zinc-blende AlAs (F-43m), point defect Ge_Al, charge +1, no free-carrier scattering, 1e20 defects/cm³; PBEsol (partly with r2SCAN force constants) + T-matrix and Boltzmann transport (remark: the same calculation in r2SCAN missed its lab check on dopants that give free carriers; the defect's scattering is probably a little low); reduction in lattice thermal conductivity at 300 K 31 %; defect-induced thermal resistivity at 300 K 6.3 m K/kW
beta-SiC, point defect Gd_Si, charge -1, no free-carrier scattering, 1e20 defects/cm³; r2SCAN + T-matrix and Boltzmann transport (remark: this method missed its lab check on dopants that give free carriers; the defect's scattering is probably a little low); reduction in lattice thermal conductivity at 300 K 66 %; defect-induced thermal resistivity at 300 K 3.9 m K/kW
diamond-cubic Ge, point defect Al_Ge, charge -1, no free-carrier scattering, 1e20 defects/cm³; HSE06 (partly with r2SCAN force constants) + T-matrix and Boltzmann transport (remark: the same calculation in r2SCAN missed its lab check on dopants that give free carriers); reduction in lattice thermal conductivity at 300 K 16 %; defect-induced thermal resistivity at 300 K 2.8 m K/kW
β-Si3N4 (P63/m), Ge on Si's site, charge -2, Ge relaxed off the site, like an interstitial beside a vacancy, no free-carrier scattering, 1e20 defects/cm³, averaged over directions; HSE06 (partly with r2SCAN force constants) + T-matrix and Boltzmann transport (remark: the same calculation in r2SCAN missed its lab check on dopants that give free carriers; the defect's scattering is probably a little low; may not be converged in the phonon mesh; this method makes the pure crystal's conductivity far too high; a defect's relative effect may be much too large); reduction in lattice thermal conductivity at 300 K 61 %